Computed values

Formula & Symmetry & Case & Functional & Remark & Result \\
\hline
NbSi2N4 & P63/mmc & - & r²SCAN & - & shear modulus G 79 GPa; elastic modulus (E) 190 GPa \\
Pt2TiO6 & Pbcn & - & r2SCAN+U & - & κ_ph,a (300 K, r2SCAN+U BTE) 15.11 W/(m K); lattice contribution to the thermal conductivity along b at room temperature (Peierls–Boltzmann equation, r2SCAN with a Hubbard U correction) 24.64 W/(m K); c-axis lattice thermal conductivity at room temperature from the Boltzmann transport equation with r2SCAN+U 30.82 W/(m K); lattice thermal conductivity along the most conductive direction at room temperature (BTE, r2SCAN+U) 30.82 W/(m K); phonon mean free path at 50% cumulative lattice thermal conductivity at room temperature (BTE, r2SCAN+U) 123.6 nm; average lattice thermal conductivity of the isotopically pure crystal at room temperature (BTE, r2SCAN+U) 23.83 W/(m K) \\
Ni2Be3Si & P-3m1 & - & GGA-PBEsol & - & formation energy -0.39 eV atom⁻¹ \\
BeB2C2 & Pbcn & - & r²SCAN & - & average volume per atom 8.4 Å³/atom \\
SnGe2Te3 & P3m1 & temperature: 900, bands: hse06, carriers: electrons, doping: 19 & AMSET without the carriers' screening of phonons (r2SCAN's bands fitted to HSE06's, with spin-orbit coupling) & - & electron POP scattering rate at 900 K (undoped crystal) 55.6 per ps; Seebeck coefficient calculated with AMSET at 900 K and an electron concentration of 10¹⁹ cm⁻³ -362 uV/K \\
Li3Ta3W2Fe5Ge5 & C2 & - & r2SCAN+rVV10 & - & magnetic moment 0.00 μB per atom \\
orthorhombic copper(II) telluride & - & - & r2SCAN+D4 & - & bulk elastic modulus 27 GPa \\
NaInBr2 & I41/amd & - & r2SCAN with independent particles and HSE06's gap & - & difference in optical absorption threshold between polarizations 0.13 eV; ion-clamped dielectric constant within the independent-particle approximation (IPA) 4.74; maximum theoretical power conversion efficiency (PCE) of a solar absorber layer 500 nm thick 17.1 %; α at λ = 589 nm 0.00 per μm \\
K4RuF6 & R-3c & - & r²SCAN & - & average volume per atom 16.5 Å³/atom \\
GeSi3 & Pna21 & (210) surface & r²SCAN & - & E_surf 1.30 J/m2 \\
LaDyTi2O5S2 & C2/m & (100) surface plane & r²SCAN & - & E_surf 0.29 J/m2 \\
Li2AuTaTe4 & P-42m & - & r²SCAN & - & average volume per atom 34.0 Å³/atom \\
InNb2O6 & C2/m & - & r2SCAN, intrinsic part, bands filled at 300 K & - & unconventional spin Hall conductivity (r²SCAN, spin polarisation along the spin flow) 9 ħ/e S/cm; spin-Hall conductivity (SHC) at the r²SCAN level 4 ħ/e S/cm \\
SmRhBi & Pnma & - & r²SCAN & - & electrical resistivity at 300 K 66.4 micro-ohm cm \\
Fe7O12 & R3 & - & r²SCAN & - & mass density 5.02 g/cm^3; energy relative to competing phases 69 meV/atom; atomisation energy per atom 5.01 eV atom⁻¹; N(E_F) 0.15 per eV per atom \\
GeSi2N2 & Cmc21 & (310) surface plane & r²SCAN & - & E_surf 1.74 J/m2 \\
Zr3Pd3Sb4 & I-43d & - & r²SCAN & without LO-TO splitting & highest Γ-point phonon frequency 234 cm-1 \\
SiC3 & P42/nmc & - & r²SCAN & - & bulk elastic modulus 145 GPa \\
TaMo & Pm-3m & - & r²SCAN & - & magnetic moment 0.00 μB per atom \\
Be2SnSiP4 & P-4m2 & temperature: 300, grain: 20 & r²SCAN & - & κ_ph ∥ c (300 K, BTE, r2SCAN) 23.61 W/(m K) \\
BaBe5As2P2 & I-4m2 & temperature: 300 & Boltzmann equation in PET-MAD, on a structure that the potential relaxed and DFT didn't & - & mean lattice thermal conductivity κ_L at room temperature (BTE, machine learning potential) 5.81 W/(m K); largest eigenvalue of the κ_l tensor at room temperature (MLIP + BTE) 7.47 W/(m K); lattice thermal conductivity along the least conductive direction at room temperature (BTE, machine-learned potential) 2.49 W/(m K); ratio of maximum to minimum directional lattice thermal conductivity at room temperature from the Boltzmann transport equation with a machine learning interatomic potential 3.01; average isotopically pure lattice thermal conductivity at room temperature (BTE, machine-learning potential) 5.82 W/(m K); average fractional linewidth Γ/ω at room temperature from the phonon BTE with an ML potential 1.69 % \\
AlSn2Ge2 & I-4 & - & r2SCAN+rVV10, from the Fermi surface & - & average plasma frequency 3.86 eV \\
LiCu2Sn & Fm-3m & - & r²SCAN & - & shear modulus G 34 GPa; elastic modulus (E) 90 GPa \\
CuZnSe2 & I-42d & - & r²SCAN & - & average volume per atom 21.4 Å³/atom \\